(101)-oriented CuAl₅ surface (No. 123), 10.9 Å thin film by r²SCAN => avg. NN distance r_NN 2.658 Å, film thickness measured between the outermost atomic centers 10.01 Å, shortest interatomic contact 2.504 Å
La₂Ir₃RhGe₄ (No. 115), neutral La vacancy, supercell size: 30 atoms, reference: pure elements by PET-OMat-S (machine-learned potential) => formation enthalpy 4.11 eV
Zr5Ti4Ir4 (I4/m), (101) surface, 4.0 Å film by PET-OMat-S (machine-learned potential) => surface formation energy 1.73 J/m^2
thortveitite-type Ca₂As₂O₇, S-on-O substitution (site 1 of 3), substitution level 1/21 by r²SCAN (remark: doubtful: the cell's symmetry or starting geometry may have kept it from a lower structure) => computed largest spacing between adjacent energy levels near the Fermi level 2.837 eV, computed energy gap between occupied and unoccupied states 2.837 eV
V2TiO5 (Cmcm), (010) surface, 9.6 Å film by HSE12 => computed energy gap 2.82 eV
LiO₂Cl (No. 138) by PBEsol+D3(BJ) => directionally averaged hole effective mass (harmonic mean) 4.912 m₀
Rb₂LiLuCl₆ (No. 225), O-on-Cl substitution, substitution level 1/24 by DD-r²SCANH => computed energy gap between occupied and unoccupied states 5.662 eV, total spin moment per cell 1 μB, largest atomic spin magnetic moment 0.754 μB
Rh₃NiAl₆ (No. 156), neutral Rh vacancy (site 2 of 3), supercell size: 30 atoms, reference: pure elements by PBEsol => formation enthalpy 2.24 eV
Ca2FeN2 (C2/m), C substituting for N (next to 2 Fe), 1 in 12 by r²SCAN+rVV10 (remark: not the ground state; doubtful: it includes the strain energy of another functional's geometry) => substitution energy 1.79 eV
MgMnSi (No. 129), neutral Si vacancy, supercell size: 24 atoms, reference: pure elements by HSE06 (remark: doubtful: it includes the strain energy of another functional's geometry) => formation enthalpy 1.23 eV
pyrochlore In₂Ge₂O₇, Ni-on-In substitution, substitution level 1/8 by r²SCAN => substitution energy 3.43 eV
Pb₂FeNbO₆ (No. 225) by MGGAC => largest atomic spin magnetic moment 4.215 μB [measured: PbFe0.5Nb0.5O3 (alloy, rhombohedral perovskite, R3): ordered moment 0.8 μB (polycrystal, for Fe, 77 K, neutron diffraction)]
Fe5Ni4Ir2Ga (P1) by PBEsol => electronic density of states near the Fermi level (within about 0.4 eV) 0.995 states/eV per atom, spin polarization near the Fermi level -9.30 %, largest atomic spin magnetic moment 2.591 μB, excess enthalpy over a mechanical mixture of C2/m Fe₅Ni₆Ga and C2/m Fe₅Ir₆Ga 0.991 meV/atom
Pt5S3Se6Te (P3m1) by HISS => electronic density of states near the Fermi level (within about 0.4 eV) 0.163 states/eV per atom
MnFe2ZnN (P4/mmm) by r²SCAN => elastic stiffness constant C13 78.64 GPa, elastic stiffness constant C33 305.9 GPa, elastic stiffness constant C44 31.08 GPa, largest atomic spin magnetic moment 3.227 μB, polycrystalline Poisson's ratio ν (Hill average) 0.342, polycrystalline longitudinal sound velocity 5.984 km/s
La₈IrPt₅ (No. 82), neutral Pt-on-La antisite defect (next to 3 Pt), 28 atoms/cell by r²SCAN => electronic density of states near the Fermi level (within about 0.4 eV) 0.722 states/eV per atom
Ba₃RuN₃ (No. 176), neutral Ru vacancy, supercell size: 28 atoms, reference: pure elements by PBEsol => formation enthalpy 3.31 eV
Sc₆NbO₁₂ (No. 148), neutral H interstitial defect, 38 atoms/cell by HSE06 => electronic density of states near the Fermi level (within about 0.4 eV) 0.388 states/eV per atom
Y₄ScSb₅, (100) film, ~14 Å thick ({310} of the parent cubic lattice), outermost Y replaced by Lu by HSE06 => computed energy gap 0.00 eV
Hf2MoO6 (P-1) by HSE06 => computed energy gap between occupied and unoccupied states 1.941 eV, largest atomic spin magnetic moment 1.286 μB
La₃BiSe₂ (No. 164), S-on-Se substitution, substitution level 1/8 by r²SCAN => substitution energy -0.27 eV
RuCu8Al3 (P3m1), neutral Al vacancy (next to 13 Cu and 1 Ru), 48-atom cell, from the pure elements by PBEsol => formation enthalpy 2.11 eV
TaNb₁₅ (No. 65), neutral Ta-on-Nb antisite defect (site 2 of 7), 32-atom cell, Nb-rich growth conditions by vdW-DF3-opt2 (remark: doubtful: it includes the strain energy of another functional's geometry) => formation enthalpy 0.06 eV
(001)-oriented Sr₂CrN₃ surface (No. 2), 6.0 Å thin film by CHGNet 0.3.0 (machine-learned potential) => surface formation energy 0.39 J/m^2
In2AlP3 (P21), neutral Al vacancy, 24-atom cell by HSE06 => computed largest spacing between adjacent energy levels near the Fermi level 0.562 eV, computed energy gap between occupied and unoccupied states 0.000 eV
MnCuGa (P63/mmc) by r²SCAN => total spin moment per cell 44.43 μB, largest atomic spin magnetic moment 3.860 μB
RuCo4Ni3 (Pmmm), neutral Co-on-Ru antisite, 32-atom cell by PBEsol => mean outward relaxation of the nearest neighbours around the defect -0.029 Å, maximum host-atom displacement Δr_max 0.037 Å
IrAl₃ (No. 194), Sb-on-Ir substitution, 12.5% Sb-doped by EV93 => electronic density of states near the Fermi level (within about 0.4 eV) 0.271 states/eV per atom
BaTiO3 (C2221), Mg substituting for Ba (site 1 of 2), 1 in 6 by r²SCAN+D3(BJ)-ATM => substitution energy 2.58 eV
NbMoSi₂C₄ (No. 156), Sb-on-Si substitution (site 1 of 2), substitution level 1/8 by PET-OMat-S (machine-learned potential) => substitution energy 2.62 eV
Zr₂NbAu (No. 123) by r²SCAN => electronic density of states near the Fermi level (within about 0.2 eV) 0.953 states/eV per atom, average v_F 3.985 10⁵ m/s
(110)-oriented Ba₄P₂O surface (No. 64), 6.5 Å thin film by r²SCAN => ionization potential (IP) 2.52 eV